First-principles data

r2SCAN + T-matrix and Boltzmann transport run on 3C-SiC [F-43m], La on C's site, charge +3, La relaxed off the site, no free-carrier scattering (remark: this method missed its lab check on dopants that give free carriers; the defect's scattering is probably a little low; may not be converged in the phonon mesh) finished: critical defect density nc for a 10% loss of lattice thermal conductivity (LTC) at 300 K = 1.4e+18 cm⁻³, critical defect density nc for a 50% loss of lattice thermal conductivity (LTC) at 300 K = 2.3e+19 cm⁻³